DFT results

Crystal & Symmetry & Theory & Result \\
\hline
YPtSi2 & Immm & r2SCAN & Si–Si nearest-neighbor distance 2.30 Å; nearest-neighbour Pt–Si distance 2.42 Å; nearest-neighbour Y–Si distance 2.92 Å \\
dipotassium hexafluorotitanate & P-3m1 & r2SCAN & EFG tensor eigenvalue V_zz for K -0.153 ×10²¹ V/m²; EFG asymmetry parameter η at the K site 0.00; absolute value of eQV_zz/h at the potassium nucleus 0.222 MHz; highest zero-field quadrupole resonance frequency of the K nuclei 0.111 MHz; EFG tensor eigenvalue V_zz for Ti 1.30 ×10²¹ V/m²; EFG asymmetry parameter η at the Ti site 0.00 \\